DFT results

Compound; Space group; System; experiment; Method; Remark; Result
MnS; P63/mmc; +1.12% [1-100]/[0001] shear strain; unstrained MnS (α, Fm-3m): ordered moment 5 μB (for Mn, low temperature, neutron diffraction); DFT (PBE); -; "DOS at EF 0.020 states/eV per atom; maximum spin magnetic moment on a single atom 3.886 Bohr magnetons; strain-induced change in total energy 0.202 meV/atom; stress in shear 0.361 GPa"
AuPd2; P-3m1; on the lattice of AuAg2; -; DFT (LDA); -; "DOS at EF 1.689 states/eV per atom; mean Fermi speed 2.536 10⁵ m/s"
anti-CdI2-type Ag2O; -; +2% [11-20] uniaxial strain, lateral dimensions fixed; -; DFT (r2SCAN); -; "DOS at EF 0.631 states/eV per atom; mean Fermi speed 3.629 10⁵ m/s; strain-induced change in total energy 2.236 meV/atom; applied uniaxial stress (σ > 0 for tension) 2.450 GPa"
InGaNAs; Pmm2; -; -; DFT (PBE); -; "DOS at EF 0.249 states/eV per atom; mean Fermi speed 5.101 10⁵ m/s"
CsIn4Se3; P4/mmm; -; -; DFT (PBEsol); -; DOS at EF 0.390 states/eV per atom
rock salt ZnTe; Fm-3m; -; "ZnTe (F-43m): shear modulus 23 GPa (polycrystal, 298 K); ZnTe (zincblende, F-43m): Young's modulus 64 GPa (isotropic polycrystal average)"; DFT (PBEsol); -; "DOS at EF 0.532 states/eV per atom; mean Fermi speed 6.414 10⁵ m/s; Voigt–Reuss–Hill shear modulus 23.28 GPa; Hill-averaged Young's modulus 62.36 GPa; elastic stiffness coefficient c11 110.7 GPa; elastic stiffness coefficient c12 41.63 GPa"
CSi3; P-4m2; +6.75% [100]/[001] shear strain; -; DFT (PBEsol); -; DOS at EF 0.146 states/eV per atom
NbZrCN; P4/mmm; -1.5% uniaxial strain along [100], other dimensions held; -; DFT (LDA); -; "DOS at EF 0.343 states/eV per atom; mean Fermi speed 8.006 10⁵ m/s; strain-induced change in total energy 4.722 meV/atom; applied uniaxial stress (σ > 0 for tension) -8.840 GPa"
Bi2SbS3; P-3m1; at 1 GPa; -; DFT (PBE); doubtful; DOS at EF 0.507 states/eV per atom
Cu5NiSn2; Amm2; 2.5 GPa; -; DFT (PBEsol); -; DOS at EF 0.379 states/eV per atom
TiNbGeSi3; C2; +1% strain applied along the [100] axis; -; DFT (PBE); -; DOS at EF 0.250 states/eV per atom
Rb2HgBiF6; Fm-3m; -; -; DFT (PBEsol); -; DOS at EF 0.330 states/eV per atom